Computed values

DFT-r2SCAN predicts that Al2Pt in Fm-3m, No. 225 (fluorite structure, (111)[11-2] shear, other stress components relaxed) has a linear-elastic shear modulus of 40 GPa. DFT-r2SCAN predicts that BeSe in F-43m, No. 216 (under (111)[-1-12] shear, all other stress components relaxed) has a linear-elastic shear modulus of 47 GPa. DFT-r2SCAN predicts that VSi2 in P6222, No. 180 (C40-type structure, fully relaxed shear deformation in the (11-21)[-12-1-3] system) has a linear-elastic shear modulus of 159 GPa. DFT-r2SCAN gives RuO2 in P42/mnm, No. 136 (rutile-type structure, shear on (001) along [010], other stresses relaxed) a linear-elastic shear modulus of 123 GPa. DFT-r2SCAN gives Ti2N in P42/mnm, No. 136 (anti-rutile-type structure, in shear on (010) along [001], other stresses relaxed) a linear-elastic shear modulus of 153 GPa.